[DD-PBE0 on HSE06 geometries] β-Si3N4 (P63/m), Mg–vacancy defect pair (Mg_Si–Va_N), charge -2, spin 1/2, on the N site with 3 Si at a mean 1.73 Å, about Cs symmetry, nucleus: N with 3 Si at 1.72 to 1.78 Å, 4.5 Å from the atom with the most spin: isotropic ¹⁴N hyperfine coupling a = 37.1 MHz, axial ¹⁴N hyperfine coupling b (A∥ = a + 2b) = 3.92 MHz, quadrupole coupling eQVzz/h of ¹⁴N = -2.23 MHz, net spin on the atom (in its Voronoi cell) = 0.084 electrons